{"compound": "LaLuO3", "space_group": "P3m1", "system": "(11-20) surface plane, 5.6 Å thick", "method": "PBE", "average distance from each atom to its closest neighbor [angstrom]": 2.171, "distance between the top and bottom atomic planes of the slab [angstrom]": 4.603, "separation of the closest pair of atoms [angstrom]": 1.994}
{"compound": "Mg2ZnO3", "space_group": "P-1", "system": "neutral O vacancy (site 2 of 4), 24-atom cell", "method": "PBEsol", "calculated largest eigenvalue gap in the neighborhood of the Fermi level [eV]": 1.743, "calculated occupied-unoccupied gap [eV]": 1.743}